{"formula": "ZrTi2Nb4In", "sg": "P4/mmm", "xc": "r²SCAN", "bulk modulus [GPa]": 128}
{"formula": "Cr2Al4SiB2", "sg": "Cmmm", "xc": "r²SCAN", "bulk modulus [GPa]": 127}
{"formula": "Cs8Ga27Sb19", "sg": "R3", "xc": "r²SCAN+rVV10", "bulk modulus [GPa]": 45}
{"formula": "Sc3Rh4Al", "sg": "P4/mmm", "xc": "r²SCAN", "bulk modulus [GPa]": 164}